Task: estimate the DD-PBE0 result for Si self-diffusion along the Σ3 (112)[1-10] symmetric tilt grain boundary in diamond-cubic Si (q = 0) (remark: not checked against measurements).
Answer: activation energy Q for diffusion parallel to [1-10], incl. any defect formation 2.71 eV and activation energy Q for diffusion parallel to [11-1], incl. any defect formation 3.68 eV

Q: What does r²SCAN give for Al diffusion along the coincidence interface of Cu(111) with Si-terminated 3C-SiC(111) (matched at 13:9 surface cells, rotated by 13.9°, SiC strained by -1.4% and -1.4%) (remark: this method missed its lab check; an idealized interface)?
A: The activation energy Q for diffusion parallel to [-101], incl. any defect formation is 1.73 eV, the activation energy Q for diffusion parallel to [1-21], incl. any defect formation is 1.73 eV, the activation energy difference relative to bulk diffusion, along the easiest direction is -0.15 eV and the activation energy in the easiest direction minus the bulk value, plus the segregation energy is -0.12 eV.

Task: estimate the RPBE result for Ta self-diffusion along the Σ3 (112)[1-10] symmetric tilt grain boundary in bcc Ta (remark: the same calculation in r2SCAN missed its lab check).
Answer: activation energy Q for diffusion parallel to [1-10], incl. any defect formation 3.21 eV, activation energy Q for diffusion parallel to [11-1], incl. any defect formation 2.89 eV and activation energy difference relative to bulk diffusion, along the easiest direction -0.69 eV

Q: What does r²SCAN give for Pd diffusion along the (10-11)[1-210] symmetric tilt grain boundary in hcp Ru (remark: this method missed its lab check)?
A: The activation energy Q for diffusion parallel to [1-210], incl. any defect formation is 3.72 eV, the activation energy Q for diffusion parallel to [10-1-2], incl. any defect formation is 4.33 eV, the activation energy difference relative to bulk diffusion, along the easiest direction is -1.26 eV and the activation energy in the easiest direction minus the bulk value, plus the segregation energy is -1.40 eV.